When K<sub>4</sub>Sr<sub>3</sub>Bi(CO<sub>3</sub>)<sub>4</sub>SeF<sub>3</sub> [Pmm2, orthorhombic] is calculated with rev-vdW-DF2, the formation energy is -2.20 eV/atom.
We ran r2SCAN+rVV10 on BaLaThCuAu2Bi4 [Cc] and found that its formation energy is -0.77 eV/atom.
When LiGaAs<sub>4</sub> [P4<sub>1</sub>, tetragonal] is calculated with r2SCANh, the formation energy is -0.31 eV/atom.
We ran r²SCAN on NaCl-type yttrium monotelluride and found that its formation energy is -1.52 eV/atom.
When Cu<sub>3</sub>GaS<sub>4</sub> [I-42m, tetragonal] is calculated with r²SCAN, the formation energy is -0.51 eV/atom.
We ran r2SCAN+rVV10 on PdO<sub>2</sub> (palladium(IV) oxide) [Pnma, orthorhombic] and found that its formation energy is -0.49 eV/atom.
When Mg<sub>6</sub>Be<sub>24</sub>Se<sub>25</sub>S<sub>5</sub> [P-4m2, tetragonal] is calculated with r2SCAN+rVV10, the formation energy is -1.06 eV/atom.
We ran HSE on In<sub>8</sub>Sn<sub>2</sub>O<sub>15</sub> [C2/c, monoclinic] and found that its formation energy is -1.50 eV/atom.